DFT results

Q: What does HSE06 give for a Si dopant on an Al site adjacent to a missing N atom in AlN (charge -3, spin 1/2, about Cs symmetry, nucleus: N with 3 Al at 1.80 to 1.82 Å, 2.66 Å from the atom with the most spin, mean of 2 alike)?
A: The smallest-magnitude principal value of the ¹⁴N hyperfine tensor is 22.5 MHz, the nitrogen-14 hyperfine interaction tensor eigenvalue with the middle absolute value is 22.6 MHz, the A(¹⁴N) principal value (largest in magnitude) is 36.1 MHz and the core-polarization contribution to the ¹⁴N isotropic hyperfine coupling constant is -4.15 MHz.

Task: estimate the HSE06 result for a Cd dopant on a Ga site adjacent to a Li interstitial defect in GaN (charge +1, spin 1/2, about Cs symmetry, nucleus: N with 3 Ga at 1.94 to 1.95 Å and 1 Cd at 2.19 Å, with the most spin).
Answer: smallest-magnitude principal value of the ¹⁴N hyperfine tensor -5.48 MHz, nitrogen-14 hyperfine interaction tensor eigenvalue with the middle absolute value -5.52 MHz, A(¹⁴N) principal value (largest in magnitude) 65.0 MHz and core-polarization contribution to the ¹⁴N isotropic hyperfine coupling constant -23.9 MHz